{"formula": "BaRu2GeP", "sg": "I4mm, no. 107", "xc": "PET-OMat-S (machine-learned potential)", "stiffness matrix element C44 [GPa]": 37.42, "Poisson's ratio from the Hill-averaged bulk and shear moduli": 0.247, "polycrystalline longitudinal sound velocity [km s⁻¹]": 4.132, "aggregate shear-wave velocity VS [km s⁻¹]": 2.397, "Debye temperature from elastic constants [K]": 286.2}
{"formula": "CaMo2O4", "sg": "I41/amd", "xc": "PBEsol+SOC", "magnetic moment per atom [μB/atom]": 0.0}
{"formula": "SiGe9", "sg": "I-4m2, no. 119", "xc": "PBEsol", "Debye temperature from elastic constants [K]": 368.8}
{"formula": "AlB2P2As", "sg": "I-4m2, no. 119", "case": "+3% biaxial strain parallel to (100)", "xc": "PBEsol", "remark": "without LO-TO splitting", "highest-frequency Γ mode without LO–TO splitting [cm^-1]": 663}
{"formula": "CsRb2SbF6", "sg": "R3, no. 146", "xc": "HSE06", "computed bandgap [eV]": 5.7}
{"formula": "BaB2GeO6", "sg": "R-3", "case": "-1.5% uniaxial strain along [0001]", "xc": "r2SCAN", "remark": "without LO-TO splitting", "highest-frequency Γ mode without LO–TO splitting [cm^-1]": 1240}
{"formula": "Ga2Al2Sb3As", "sg": "Pmm2", "xc": "MN15-L", "harmonic average of the effective mass of holes over crystal directions [m₀]": 0.182}
{"formula": "MoAlSi", "sg": "P3_212, no. 153", "xc": "N12", "volume [A^3/atom]": 14}
{"formula": "SrCaPBr", "sg": "R3m", "xc": "mBEEF", "E_f [eV/atom]": -1.8}
{"formula": "Bi4Te3S3", "sg": "Pmn2_1, no. 31", "xc": "r²SCAN+D3(BJ)", "lowest q = 0 optical phonon frequency ν_opt (minus sign if imaginary) [cm^-1]": 13.11}
{"formula": "Nb4Se3S", "sg": "P-6m2", "xc": "PBEsol", "E_f [eV/atom]": -0.8}
{"formula": "Ti2N2Se", "sg": "P-3m1", "xc": "PBEsol", "volume [A^3/atom]": 13}
{"formula": "In5GaS8", "sg": "I-4, no. 82", "case": "at 8 GPa", "xc": "LDA", "density of electronic states g(E) within roughly 0.4 eV on either side of the Fermi level [states/eV per atom]": 0.192}
{"formula": "Sr4HfPbO8", "sg": "P2/m, no. 10", "xc": "MACE-MPA-0 (machine-learned potential)", "polycrystalline shear modulus in the Voigt-Reuss-Hill approximation [GPa]": 49.99, "VRH Young's modulus [GPa]": 128.9, "ω_max(Γ) of the simulation cell [cm^-1]": 611.8, "mixing energy relative to Sr2HfO4 and Sr2PbO4 in the Pbam structure [meV atom⁻¹]": 6.499, "Poisson's ratio from the Hill-averaged bulk and shear moduli": 0.290, "polycrystalline longitudinal sound velocity [km s⁻¹]": 5.075}
{"formula": "TiHf3S5Se3", "sg": "P3m1", "xc": "r²SCAN+rVV10", "incompressibility [GPa]": 37}
{"formula": "AuInSn2", "sg": "P4/mmm, no. 123", "xc": "N12", "remark": "doubtful", "density of electronic states g(E) within roughly 0.2 eV on either side of the Fermi level [states/eV per atom]": 0.431, "Fermi velocity averaged over the Fermi surface [10⁵ m/s]": 8.542}